Compound  Space group  Theory  Remark  Result
AgAuO2  P21/c  r2SCAN  -  net magnetization 0.00 μB per atom
Y3W2SbO12  P2  r2SCAN  -  density 6.92 g cm⁻³; signed distance to the hull of all other phases (positive above) 38 meV/atom; energy of cohesion 6.52 eV atom⁻¹
CuCoO2  C2/m, #12  r2SCAN+U (on a learned potential's structures, which DFT didn't relax again where its forces were small, with any size correction from that potential's own relaxations)  here with no correction for the supercell's size  migration energy for vacancy-mediated O diffusion along the most favorable pathway 1.21 eV
Hf12Re5Os4Au5  Cmmm, #65  r2SCAN  -  density 17.43 g cm⁻³; signed distance to the hull of all other phases (positive above) 21 meV/atom; energy of cohesion 6.87 eV atom⁻¹; density of states at the Fermi level 0.26 per eV per atom
(001) Pb2MgZn7Sn2O8 surface  P1, #1  the study of a molecule's splitting in DFT (r2SCAN, on a path from the gas that only a learned potential relaxed)  on the MgO side of (001)  r2SCAN E_act for surface dissociation of H2O (gas-phase initial state) 0.00 eV
W4(N2H)(N3)23  P1, #1  HSE06+D3  -  average volume per atom 15.2 Å³/atom
InSb2Te4  R-3m  r2SCAN+rVV10  -  density 6.49 g cm⁻³; signed distance to the hull of all other phases (positive above) 37 meV/atom; energy of cohesion 2.80 eV atom⁻¹; density of states at the Fermi level 0.45 per eV per atom
LaPd5Si  P4/mmm, #123  r2SCAN  -  shear modulus μ 46 GPa; tensile modulus 125 GPa
Bi24Cu7FeO48  C2, #5  r2SCAN+U  -  average volume per atom 15.3 Å³/atom
cubic ZrW2O8  P213, #198  r2SCAN  -  net magnetization 0.00 μB per atom
Heusler Cu2HfAl  -  r2SCAN  -  degree of current spin polarization (negative when minority-spin dominated) 0.00 %; ħω_p (minimum over directions) 5.90 eV; largest principal value of the plasma frequency tensor 5.90 eV; ρλ product 11.8 10⁻¹⁶ Ω m²; resistivity–mean free path product along the most favorable axis 11.8 10⁻¹⁶ Ω m²; resistivity–mean free path product along the least favorable axis 11.8 10⁻¹⁶ Ω m²
(112) Ir4Ge5 surface  P-4c2, #116  r2SCAN  on (112), with the saddle 0.04 eV below the gas  r2SCAN E_act for surface dissociation of H2O (gas-phase initial state) 0.00 eV
CsNb3O6  P-62m, #189  r2SCAN+rVV10  -  average volume per atom 17.0 Å³/atom
K2Sr3O4  R-3m, #166  r2SCAN+rVV10  -  compression modulus 35 GPa
Hf6Os5Ag2  I4/mmm, #139  r2SCAN  -  heat of formation -0.57 eV atom⁻¹
Ni4Al5S  I4/mmm, #139  r2SCAN  -  theoretical band gap 0.00 eV